Calculations on CaPd₂Bi (Fm3̄m) with DFT (r2SCAN) yield a states at the Fermi level per eV per atom of its element (Ca 3d) of 0.24, a states at the Fermi level per eV per atom of its element (Pd 4d) of 0.28, a states at the Fermi level per eV per atom of its element (Bi 6s) of 0.042 and a states at the Fermi level per eV per atom of its element (Bi 6p) of 0.61.

With DFT (r2SCAN), we obtain for Sr₂Pt₄In₃Sb (P4̄m2) a states at the Fermi level per eV per atom of its element (Sr 4d) of 0.27, a states at the Fermi level per eV per atom of its element (Pt 5d) of 0.21, a states at the Fermi level per eV per atom of its element (In 5s) of 0.080, a states at the Fermi level per eV per atom of its element (In 5p) of 0.36, a states at the Fermi level per eV per atom of its element (Sb 5s) of 0.039 and a states at the Fermi level per eV per atom of its element (Sb 5p) of 0.27.

Calculations on TiIr2Al8 (Immm) with DFT (r2SCAN) yield a states at the Fermi level per eV per atom of its element (Ti 3d) of 0.99, a states at the Fermi level per eV per atom of its element (Ir 5d) of 0.21 and a states at the Fermi level per eV per atom of its element (Al 3p) of 0.14.

With DFT (r2SCAN), we obtain for LaPd4CuGa2 (R-3m) a states at the Fermi level per eV per atom of its element (La 5d) of 0.69, a states at the Fermi level per eV per atom of its element (La 4f) of 0.092, a states at the Fermi level per eV per atom of its element (Pd 4d) of 0.17, a states at the Fermi level per eV per atom of its element (Cu 3d) of 0.12, a states at the Fermi level per eV per atom of its element (Ga 4s) of 0.065 and a states at the Fermi level per eV per atom of its element (Ga 4p) of 0.43.

With DFT (r2SCAN), we obtain for RbPtOsO₆ (Imma) a states at the Fermi level per eV per atom of its element (Pt 5d) of 0.33, a states at the Fermi level per eV per atom of its element (Os 5d) of 1.19 and a states at the Fermi level per eV per atom of its element (O 2p) of 0.29.

With DFT (r2SCAN), we obtain for CaLa₄Au₅ (P4/mmm) a states at the Fermi level per eV per atom of its element (Ca 3d) of 0.41, a states at the Fermi level per eV per atom of its element (La 5d) of 0.97, a states at the Fermi level per eV per atom of its element (La 4f) of 0.14 and a states at the Fermi level per eV per atom of its element (Au 5d) of 0.090.

With DFT (r2SCAN), we obtain for Pd₁₂In₃Ge (P4/mmm) a states at the Fermi level per eV per atom of its element (Pd 4d) of 0.69, a states at the Fermi level per eV per atom of its element (In 5s) of 0.19, a states at the Fermi level per eV per atom of its element (In 5p) of 0.17, a states at the Fermi level per eV per atom of its element (Ge 4s) of 0.060 and a states at the Fermi level per eV per atom of its element (Ge 4p) of 0.19.

With DFT (r2SCAN), we obtain for Ba8PtAu2 (C2/m) a states at the Fermi level per eV per atom of its element (Ba 5d) of 1.06, a states at the Fermi level per eV per atom of its element (Pt 5d) of 0.059 and a states at the Fermi level per eV per atom of its element (Au 5d) of 0.036.

With r2SCAN+rVV10, we obtain for BaEuMgTe₃ (Cmcm) a states at the Fermi level per eV per atom of its element (Ba 5d) of 0.002, a states at the Fermi level per eV per atom of its element (Eu 5d) of 0.001, a states at the Fermi level per eV per atom of its element (Eu 4f) of 0.29, a states at the Fermi level per eV per atom of its element (Te 5s) of 0.00 and a states at the Fermi level per eV per atom of its element (Te 5p) of 0.002.

Calculations on PrNi₂Sn₂ (I4/mmm) with DFT (r2SCAN) yield a states at the Fermi level per eV per atom of its element (Pr 5d) of 0.88, a states at the Fermi level per eV per atom of its element (Ni 3d) of 0.78, a states at the Fermi level per eV per atom of its element (Sn 5s) of 0.045 and a states at the Fermi level per eV per atom of its element (Sn 5p) of 0.35.

Calculations on YPt₄Zn₂Al (R3̄m) with DFT (r2SCAN) yield a states at the Fermi level per eV per atom of its element (Y 4d) of 0.59, a states at the Fermi level per eV per atom of its element (Pt 5d) of 0.22, a states at the Fermi level per eV per atom of its element (Zn 3d) of 0.014 and a states at the Fermi level per eV per atom of its element (Al 3p) of 0.27.

Calculations on WMo₂ (I4/mmm) with DFT (r2SCAN) yield a states at the Fermi level per eV per atom of its element (W 5d) of 0.37 and a states at the Fermi level per eV per atom of its element (Mo 4d) of 0.46.

Calculations on La₂Mg₆Zn₃ (P6̄2m) with DFT (r2SCAN) yield a states at the Fermi level per eV per atom of its element (La 5d) of 1.42, a states at the Fermi level per eV per atom of its element (La 4f) of 0.11 and a states at the Fermi level per eV per atom of its element (Zn 3d) of 0.008.

With DFT (r2SCAN), we obtain for TaRh₄In₃ (P4/mmm) a states at the Fermi level per eV per atom of its element (Ta 5d) of 1.55, a states at the Fermi level per eV per atom of its element (Rh 4d) of 0.48, a states at the Fermi level per eV per atom of its element (In 5s) of 0.027 and a states at the Fermi level per eV per atom of its element (In 5p) of 0.15.

Calculations on Zr₄Fe₂In₅ (P2/m) with DFT (r2SCAN) yield a states at the Fermi level per eV per atom of its element (Zr 4d) of 0.59, a states at the Fermi level per eV per atom of its element (Fe 3d) of 0.47, a states at the Fermi level per eV per atom of its element (In 5s) of 0.025 and a states at the Fermi level per eV per atom of its element (In 5p) of 0.26.

With DFT (r2SCAN), we obtain for Ca₈Ga₂Sn (C2/m) a states at the Fermi level per eV per atom of its element (Ca 3d) of 0.36, a states at the Fermi level per eV per atom of its element (Ga 4s) of 0.016, a states at the Fermi level per eV per atom of its element (Ga 4p) of 0.15, a states at the Fermi level per eV per atom of its element (Sn 5s) of 0.018 and a states at the Fermi level per eV per atom of its element (Sn 5p) of 0.11.

With DFT (r2SCAN), we obtain for La₂MgAg₄Sn₃ (P4̄m2) a states at the Fermi level per eV per atom of its element (La 5d) of 0.73, a states at the Fermi level per eV per atom of its element (La 4f) of 0.087, a states at the Fermi level per eV per atom of its element (Ag 4d) of 0.055, a states at the Fermi level per eV per atom of its element (Sn 5s) of 0.017 and a states at the Fermi level per eV per atom of its element (Sn 5p) of 0.37.

Calculations on Ba₇Ag₂Au₂ (Imm2) with DFT (r2SCAN) yield a states at the Fermi level per eV per atom of its element (Ba 5d) of 0.95, a states at the Fermi level per eV per atom of its element (Ag 4d) of 0.022 and a states at the Fermi level per eV per atom of its element (Au 5d) of 0.033.

Calculations on La₂RhAgAu (P2₁/m) with DFT (r2SCAN) yield a states at the Fermi level per eV per atom of its element (La 5d) of 0.98, a states at the Fermi level per eV per atom of its element (La 4f) of 0.095, a states at the Fermi level per eV per atom of its element (Rh 4d) of 0.33, a states at the Fermi level per eV per atom of its element (Ag 4d) of 0.038 and a states at the Fermi level per eV per atom of its element (Au 5d) of 0.054.

Calculations on Sc₆Mg₅Ge (Cmmm) with DFT (r2SCAN) yield a states at the Fermi level per eV per atom of its element (Sc 3d) of 1.23, a states at the Fermi level per eV per atom of its element (Ge 4s) of 0.006 and a states at the Fermi level per eV per atom of its element (Ge 4p) of 0.15.

With DFT (r2SCAN), we obtain for MgAu₁₁ (Cmmm) a states at the Fermi level per eV per atom of its element (Au 5d) of 0.086.

With DFT (r2SCAN), we obtain for Fe₄Ir₅Zn (P4/mmm) a states at the Fermi level per eV per atom of its element (Fe 3d) of 0.18, a states at the Fermi level per eV per atom of its element (Ir 5d) of 0.30 and a states at the Fermi level per eV per atom of its element (Zn 3d) of 0.020.

Calculations on LaPtGe (P6̄m2) with DFT (r2SCAN) yield a states at the Fermi level per eV per atom of its element (La 5d) of 0.61, a states at the Fermi level per eV per atom of its element (La 4f) of 0.10, a states at the Fermi level per eV per atom of its element (Pt 5d) of 0.37, a states at the Fermi level per eV per atom of its element (Ge 4s) of 0.024 and a states at the Fermi level per eV per atom of its element (Ge 4p) of 0.82.

Calculations on Pd3Ag4Au4 (Immm) with DFT (r2SCAN) yield a states at the Fermi level per eV per atom of its element (Pd 4d) of 0.31, a states at the Fermi level per eV per atom of its element (Ag 4d) of 0.043 and a states at the Fermi level per eV per atom of its element (Au 5d) of 0.092.